Calculated properties

Task: estimate the PBEsol+U result for Cu2CdSnO4 (space group C2/m).
Answer: atomic volume 13.8 Å^3/atom

Task: estimate the DFT-PBE result for ordered Ge0.8Si0.2 (space group #12).
Answer: ΔHf 0.01 eV/atom

Task: estimate the PBE+D3(BJ) result for In3GaTe2Se2 (space group #156) (under uniaxial strain of +1.6% in the [11-20] direction).
Answer: E_strain 1.235 meV per atom and uniaxial stress (tension positive) 0.786 GPa

Q: What does DFT-PBEsol give for TaMo2WAs6 (space group Cm) (-1.5% uniaxial strain along [010])?
A: The atomic volume is 17.2 Å^3/atom.

Task: estimate the revTPSS result for TiNbSi4 (space group #139) (in the ScNbSi4 lattice).
Answer: electronic DOS in a window of about ±0.2 eV centered on the Fermi energy 0.730 states/eV per atom

Q: What does DFT-PBE give for Sc5Ga2N7 (space group #166)?
A: The electron effective mass m* is 0.39 m_0.

Task: estimate the PET-MAD-S 1.6 (machine-learned potential) result for indium fluoride (InF3) (space group #167) (under 15 GPa pressure) (remark: without LO-TO splitting).
Answer: top zone-centre optical mode 631 cm⁻¹

Task: estimate the DFT-PBEsol result for corundum-type chromium(III) oxide.
Answer: max. atomic spin moment ms 2.432 μ_B
In the lab, it shows an ordered moment of 2.8 μB (corundum, for Cr, neutron diffraction).